First-principles data

We ran HSE06 on one N atom replacing one O atom in a-InGaZnO4 at a reduced density of 4.75 g/cm³ (at an O site originally bonded to Ga at 1.84 Å, Ga at 2.02 Å, In at 2.25 Å, Zn at 2.35 Å) (remark: a learned potential made the glass; not checked against measurements, and a related check on crystals missed; a single hole may be bound too weakly; one site in one model) and found that its E_CBM - E(1+/0) is 0.86 eV, its E_CBM - E(0/1-) is 0.98 eV, its E(1+/0) - E_VBM is 1.71 eV and its E(0/1-) - E_VBM is 1.59 eV.